Calculated properties

DFT-r2SCAN run on amorphous In-Ga-Zn oxide (In:Ga:Zn = 5:1:3), 14 O atoms (those within 4 Å of the defect) at interstitial H (charge -1; as H on metal; nearest metals Zn at 1.7 Å, In at 1.9 Å, Zn at 2.6 Å, In at 3.2 Å and In at 3.3 Å) (remark: not checked against measurements; a learned potential made the glass; usually not the lowest form at this charge; includes a lasting rearrangement of the glass; without the cell's charged background, about 0.2 eV higher per unit of positive charge) finished: mean O 1s ΔBE (initial state, same atoms, defective minus defect-free) = -0.10 eV
DFT-r2SCAN run on amorphous In-Ga oxide (In:Ga = 1:2), 20 O atoms (those within 4 Å of the defect) at an O vacancy holding two H (charge 0; as two H on metals; the missing O was bonded to 2 In and 1 Ga; nearest metals Ga at 1.9 Å, Ga at 2.7 Å, In at 2.9 Å, Ga at 3.2 Å and In at 3.3 Å) (remark: not checked against measurements; a learned potential made the glass) finished: mean O 1s ΔBE (initial state, same atoms, defective minus defect-free) = -0.21 eV
DFT-r2SCAN run on amorphous oxide of In and Zn in the atomic ratio 1:2, 13 O atoms (those within 4 Å of the defect) at interstitial H (charge -1; as H on metal; nearest metals Zn at 1.7 Å, Zn at 2.0 Å, In at 2.0 Å, In at 2.8 Å and Zn at 3.3 Å) (remark: not checked against measurements; a learned potential made the glass; it may ionize in a larger cell; usually not the lowest form at this charge; without the cell's charged background, about 0.2 eV higher per unit of positive charge) finished: mean O 1s ΔBE (initial state, same atoms, defective minus defect-free) = -0.23 eV
DFT-r2SCAN run on amorphous In2O3, 11 O atoms (those within 4 Å of the defect) at an O vacancy (charge +2; the missing O was bonded to 3 In; nearest metals In at 2.3 Å, In at 2.4 Å, In at 3.3 Å, In at 3.4 Å and In at 4.0 Å) (remark: not checked against measurements; a learned potential made the glass; includes a lasting rearrangement of the glass; without the cell's charged background, about 0.2 eV higher per unit of positive charge) finished: mean O 1s ΔBE (initial state, same atoms, defective minus defect-free) = 0.03 eV
DFT-r2SCAN run on amorphous In-Ga-Zn oxide (In:Ga:Zn = 10:1:1), 11 non-hydroxyl O atoms (those within 4 Å of the defect) at interstitial H (charge -1; as a hydroxyl; nearest metals Ga at 2.4 Å, In at 2.6 Å, In at 2.7 Å, In at 2.7 Å and In at 3.2 Å) (remark: not checked against measurements; a learned potential made the glass; metals trap two of the electrons, and in HSE06 such forms are almost never as stable as charge +1; includes a lasting rearrangement of the glass; without the cell's charged background, about 0.2 eV higher per unit of positive charge) finished: mean O 1s ΔBE (initial state, same atoms, defective minus defect-free) = 0.14 eV
DFT-r2SCAN run on a-InGaZnO (In:Ga:Zn = 2:1:3), 13 non-hydroxyl O atoms (those within 4 Å of the defect) at interstitial H (charge +1; as a hydroxyl; nearest metals Ga at 2.2 Å, Zn at 2.4 Å, Zn at 2.6 Å, Ga at 2.9 Å and In at 2.9 Å) (remark: not checked against measurements; a learned potential made the glass; without the cell's charged background, about 0.2 eV higher per unit of positive charge) finished: mean O 1s ΔBE (initial state, same atoms, defective minus defect-free) = 0.14 eV
DFT-r2SCAN run on a-InGaZnO (In:Ga:Zn = 2:3:1), 13 O atoms (those within 4 Å of the defect) at an O vacancy (charge +2; the missing O was bonded to 1 In and 2 Ga; nearest metals In at 1.9 Å, Ga at 2.5 Å, Ga at 2.6 Å, Ga at 3.0 Å and Ga at 3.3 Å) (remark: not checked against measurements; a learned potential made the glass; without the cell's charged background, about 0.2 eV higher per unit of positive charge) finished: mean O 1s ΔBE (initial state, same atoms, defective minus defect-free) = 0.23 eV
DFT-r2SCAN run on amorphous In-Ga-Zn oxide (In:Ga:Zn = 1:1:2), 9 O atoms (those within 4 Å of the defect) at an O vacancy (charge +2; the missing O was bonded to 1 In and 2 Zn; nearest metals Zn at 2.0 Å, Zn at 2.4 Å, In at 2.7 Å, Ga at 3.1 Å and Ga at 3.5 Å) (remark: not checked against measurements; a learned potential made the glass; without the cell's charged background, about 0.2 eV higher per unit of positive charge) finished: mean O 1s ΔBE (initial state, same atoms, defective minus defect-free) = 0.13 eV